First-principles data

Within PW6B95-D3(BJ)//ωB97X-D3(BJ), the formation of MoO(SiCl₃)Cl₂ from MoOCl₃ and SiCl₂ via gas-phase insertion (remark: the same calculation in ωB97M-V missed its lab check on transition metals' reaction enthalpies) is found to have an enthalpy of reaction at 298 K of -170.4 kJ mol⁻¹.

the 1e⁻ reduction of aqueous [Co(SO₄)(H₂O)₅]⁺ (ligand, in any protonation state: sulfate) was studied in PBE0-D3(BJ)/SMD//B3LYP-D4 with no outer waters and a literature proton hydration energy (remark: the same calculation in ωB97M-V/SMD missed its lab check; the method's mean absolute error on like measurements is 0.38 V), where its standard reduction potential E° versus the standard hydrogen electrode equals 2.30 V.

Within r²SCAN+rVV10 on rescaled r²SCAN geometries, one fluorine atom captured by a single vacancy in cubic Ir (space group No. 225) (vacancies in thermal equilibrium, F₂ partial pressure of 1 bar, neglecting compound formation) (remark: not checked against measurements) is found to have a log10 of the fluorine solubility (atoms per host atom) at 100 °C of -26.8, a log10 of the fluorine solubility (atoms per host atom) at 400 °C of -16.1 and a log10 of the fluorine solubility (atoms per host atom) at 800 °C of -11.1.

An In atom (bonded to 5 O; 2.58 Å from the defect) at interstitial H (charge +1; as a hydroxyl; nearest metals Ga at 2.4 Å, In at 2.5 Å, Ga at 2.5 Å, In at 2.6 Å and In at 3.3 Å) in amorphous indium-gallium oxide (3:1 In:Ga) was studied in HSE06 on r²SCAN geometries (remark: such values missed their lab check, which had only other elements; a learned potential made the glass), where its ¹¹⁵In quadrupole coupling C_Q (eQV_zz/h) equals -51 MHz.

SiF₂ on Si-terminated NiSi₂(111) was studied in r²SCAN+rVV10//rev-vdW-DF2 (remark: the same calculation in rev-vdW-DF2 missed its lab check on binding energies), where its harmonic ΔG_ads at 200 °C, 10 Pa equals -0.49 eV, its harmonic ΔG_ads at 300 °C, 10 Pa equals -0.24 eV and its harmonic ΔG_ads at 400 °C, 10 Pa equals 0.01 eV.

Within transition-state theory on HSE06-D3(BJ)//r²SCAN+rVV10, tetrakis(dimethylamido)zirconium adsorbed on a full inhibitor layer of bis(dimethylamino)dimethylsilane (bound by SiMe2(NMe2)2 + H* → SiC4H12N* + C2H7N; 2.3 per nm²) on hydroxylated monoclinic ZrO2(-111), with 4.5 bridging OH per nm² (1.33 nm² cell, gas at 10 Pa) (remark: not checked against measurements; the reference layer relaxed to a lower form; with estimated vibrations) is found to have a log10 of the equilibrium fractional coverage by the intact molecule at 250 °C, ignoring reactions of -9.2.

A Zn atom (bonded to 4 O; 3.74 Å from the defect) at an O vacancy holding one H (charge +1; as H on metal; the missing O was bonded to 1 In, 1 Ga and 1 Zn; nearest metals Ga at 1.8 Å, Zn at 2.1 Å, In at 2.4 Å, Zn at 3.0 Å and Ga at 3.5 Å) in amorphous InGaZnO₄ (a-InGaZnO₄) was studied in HSE06 on r²SCAN geometries (remark: such values missed their lab check; a learned potential made the glass; includes a lasting rearrangement of the glass), where its ⁶⁷Zn C_Q equals -16.6 MHz.

The reaction C4H10O3P* + H2O → BuPO3H2 + OH* at a full inhibitor layer of butylphosphonic acid (bound by BuPO3H2 → PC4H10O3* + ½ H2; 5.4 per nm²) on clean (110) facet of W (in-plane cell area 1.48 nm², pressure of the gas 10 Pa) was studied in transition-state theory on r²SCAN+rVV10 (remark: this method missed its lab check on layers' densities and losses; other bonds change too; the loss may only thin the layer), where its log10(r_net / s⁻¹) per site at 150 °C, competing reactions neglected equals -12.3, its log10(r_net / s⁻¹) per site at 250 °C, competing reactions neglected equals -8.2, its log10(r_net / s⁻¹) per site at 350 °C, competing reactions neglected equals -6.4 and its log10(r_net / s⁻¹) per site at 450 °C, competing reactions neglected equals -5.5.

gaseous ZrH4 (name: zirconium tetrahydride) was studied in ωB97M-V without VV10//ωB97X-D3(BJ) (remark: not checked against measurements), where its static isotropic electronic polarizability α_iso equals 7.71 Å^3.

Si_Ti-V_Ti pair in orthorhombic SiTi (space group No. 62) was studied in r²SCAN + transition-state theory with r²SCAN vibrations (remark: this method missed its lab check on diffusion in compounds; its lowest form is 2 × Ti vacancy plus Si interstitial; a lower path may exist; uses lower magnetic states in which it wasn't relaxed), where its log10(D_defect,b / cm² s⁻¹) at 300 °C equals -23.8.

Within detailed balance with unit sticking on r²SCAN+rVV10//rev-vdW-DF2, Mo(PhMe)2 adsorbed on Mo(110) (remark: the same calculation in rev-vdW-DF2 missed its lab check on binding energies) is found to have a common logarithm of the desorption rate coefficient k_des in s⁻¹ at 200 °C of -8.0, a common logarithm of the desorption rate coefficient k_des in s⁻¹ at 300 °C of -3.6 and a common logarithm of the desorption rate coefficient k_des in s⁻¹ at 400 °C of -0.6.

Within transition-state theory with Eckart tunneling on PBE0-D3(BJ)//ωB97X-D3(BJ), the gas-phase reaction Si(CH3)2(N(CH3)2)2 + Si(NH2)(OSiH3)3 → Si(CH3)2(N(CH3)2)(NHSi(OSiH3)3) + HN(CH3)2 (second reactant: a molecular model of an amino group on oxide; surface modeled: silicon oxynitride) (remark: not checked against measurements) is found to have a log10(k_∞/cm³ molecule⁻¹ s⁻¹) at 100 °C of -32.7, a log10(k_∞/cm³ molecule⁻¹ s⁻¹) at 200 °C of -29.7, a log10(k_∞/cm³ molecule⁻¹ s⁻¹) at 300 °C of -27.7 and a log10(k_∞/cm³ molecule⁻¹ s⁻¹) at 400 °C of -26.2.

delta-HfN was studied in r²SCAN + Boltzmann transport with electron-phonon scattering (remark: this method missed its lab check on Hall coefficients for a constant mean free path), where its normal Hall coefficient at 295 K (low field, negative for n-type conduction) equals -1.34 ×10⁻¹⁰ m³/C and its phonon-limited Hall mobility μ_H at 295 K equals 8.8 cm²/Vs.

Within LAK on r²SCAN geometries, an O atom (bonded to 4 In; to 3 In without the defect; 2.94 Å from the defect) at interstitial H (charge -1; as a hydroxyl; nearest metals In at 2.6 Å, In at 2.7 Å, In at 2.7 Å, Zn at 2.9 Å and Zn at 3.1 Å) in amorphous In-Zn oxide (In:Zn = 1:1) (remark: such values missed their lab check; a learned potential made the glass; metals trap two of the electrons, and in HSE06 such forms are almost never as stable as charge +1; includes a lasting rearrangement of the glass) is found to have a ¹⁷O quadrupolar coupling constant C_Q of -2.45 MHz.

Within r²SCAN+rVV10 on rev-vdW-DF2 geometries, an ordered monolayer of the phosphonic acid C10H6F17O3P (R-PO(OH)2 → RPO3H* + ½ H2, R = 1H,1H,2H,2H-perfluorodecyl) on bare (100) surface of TiN (molecules packed at 2.8 per nm², 1 to a cell) (remark: this kind of calculation missed its lab check; such changes were mostly too negative) is found to have a ΔWF upon coating of 1.09 eV.

Within optB88-vdW//r²SCAN+rVV10, the reaction AlMe3 → AlMe2* + Me* (AlMe3 = trimethylaluminium) at a full inhibitor layer of bis(dimethylamino)dimethylsilane (bound by SiMe2(NMe2)2 → SiC6H17N2* + ½ H2; 1.9 per nm²), less one molecule per cell, on clean (0001) facet of Ru (slab cell with a surface area of 1.57 nm²) (remark: not checked against measurements) is found to have an adsorbed-product state energy with respect to the isolated reactants of -1.96 eV.

Within PBEsol, anatase TiO2 with 2 Al for Ti and 1 O vacancy in 12 formula units (one quasi-random cell, stress-free) (remark: the same calculation in r2SCAN+rVV10 missed its lab check; these methods wrongly put other TiO2 phases below rutile) is found to have an E_rel (rutile reference) of -73.0 meV per formula unit.

Within RPBE, tetragonal Co₂Si₂Zr (space group No. 139) (remark: not checked against measurements) is found to have a ballistic conductance per unit area across the (001) plane of 0.748 ×10¹⁵ S/m², a ballistic conductance per unit area across the (100) plane of 0.501 ×10¹⁵ S/m², a ballistic conductance per unit area across the (110) plane of 0.488 ×10¹⁵ S/m², a ballistic conductance per unit area across the (101) plane of 0.543 ×10¹⁵ S/m², a ballistic conductance per unit area across the (111) plane of 0.515 ×10¹⁵ S/m² and a mean ballistic G/A, averaged over all planes of 0.594 ×10¹⁵ S/m².

an Mg atom inserted into amorphous TaN (seeded in the largest open-volume sites and relaxed, site-averaged) was studied in RPBE on r²SCAN geometries (remark: the same calculation in r2SCAN missed its lab check; a learned potential made the glass; the glass settled further at some sites; some hops end in hardly any well; single hops understate the barrier to diffusion), where its activation energy of the lowest-barrier elementary jump equals 1.59 eV and its E_sol at the TS of the minimum-barrier hop (vs. bulk Mg) equals 2.06 eV.

Within r2SCAN, an O atom (bonded to 3 In; 2.99 Å from the defect) at interstitial H (charge -1; as a hydroxyl; nearest metals In at 2.5 Å, In at 2.6 Å, In at 2.6 Å, In at 2.7 Å and In at 3.0 Å) in amorphous In-Zn oxide (In:Zn = 5:1) (remark: such values missed their lab check; a learned potential made the glass; it may ionize in a larger cell; metals trap two of the electrons, and in HSE06 such forms are almost never as stable as charge +1; includes a lasting rearrangement of the glass) is found to have a ¹⁷O quadrupolar coupling constant C_Q of -3.62 MHz and an electric field gradient asymmetry parameter of 0.57.

Within r²SCAN-D4//ωB97X-D3(BJ), the product complex of the gas-phase reaction Hf(CH3CH(CH3)O)4 + SiH3OH → Hf(CH3CH(CH3)O)3(OSiH3) + CH3CH(CH3)OH (singlet; second reactant: a molecular model of a lone silanol, in its smallest model; surface modeled: silica) (remark: not checked against measurements) is found to have a H(298 K) − ΣH(free reactants, 298 K) of -83.6 kJ mol⁻¹.

Within HSE06 (partly with r²SCAN force constants) + T-matrix, Hf on Si's site in zinc-blende GeSi (space group F-43m) (ordered model, neutral) (remark: not checked against measurements; from a small supercell, whose images affect the defect strongly; the real, disordered material conducts heat much less well) is found to have a phonon-scattering resonance frequency f_res of 1.7 THz.

Within ωB97X-D3(BJ), gaseous SiCl3(OiPr) (name: trichloro(isopropoxy)silane) is found to have a Hirshfeld charge q(Si) of 0.40 e, a lowest net atomic charge on Cl from Hirshfeld population analysis of -0.11 e, a most positive Hirshfeld charge on a single Cl atom of -0.09 e and a Hirshfeld charge on the isopropoxide ligand of -0.09 e.

AlN(10-10), with one NH2 on each top Al and one H on each top N, after replacing 2.2 NH2 per nm² by Cl (A = 0.93 nm² per surface cell) was studied in r²SCAN+rVV10, where its mean net atomic charge (Bader) of added Cl with 1 Al neighbors equals -0.83 e and its r(Cl-Al), average bond length for added Cl atoms bonded to 1 Al equals 2.172 Å.